Compound & Symmetry & Functional & Remark & Energy of formation [eV/atom] \\
\hline
Ta3TiW2C3 & P3m1 & SCAN & doubtful: it includes the strain energy of another functional's geometry & -0.4 \\
Hf2ScN & P6_3/mmc, #194 & PBEsol & - & -0.9 \\
LaY4 & Cmmm, #65 & r²SCAN+D3(BJ)-ATM & - & 0.0 \\
Y3Pd2Sn7 & R-3m, #166 & MACE-MPA-0 (machine-learned potential) & - & -0.4 \\
SrW2O6 & P-31m & PBEsol & - & -2.3 \\
InGaSbAs & Pmm2, #25 & PET-OMAD-S (machine-learned potential) & - & -0.1 \\
Be4CdTe5 & P3m1 & HSE06 & doubtful: it includes the strain energy of another functional's geometry & -0.4 \\
ZrNi2In5 & I4/mmm, #139 & SOGGA & - & -0.3 \\
Fe4CuAl5 & P4/mmm, #123 & rMS-RPBEl & doubtful: it includes the strain energy of another functional's geometry & -0.3 \\
TaW3Cu2 & Cmmm, #65 & PBEsol & - & 0.2 \\
Ba2ZnAg3Sn4 & P-4m2 & optB88-vdW & doubtful: it includes the strain energy of another functional's geometry & -0.4 \\
Cs2GeCl5Br & I4mm & r²SCAN+D3(BJ) & doubtful: it includes the strain energy of another functional's geometry & -1.7 \\